Computed values

formula  functional  remark  electronic energy of reaction [eV]  reaction Gibbs energy at 200 °C with all gaseous species at partial pressures of 1 bar [eV]  reaction Gibbs energy at 300 °C with all gaseous species at partial pressures of 1 bar [eV]  reaction Gibbs energy at 400 °C with all gaseous species at partial pressures of 1 bar [eV]
the reaction Mo((CH3)3CN)2(N(CH3)2)2(g) + 6 O2(g) → Mo(s) + 12 CO(g) + 15 H2(g) + 2 N2(g)  r2SCAN+rVV10//rev-vdW-DF2  this method missed its lab check, putting depositions too far uphill  -0.98  -18.96  -21.96  -24.98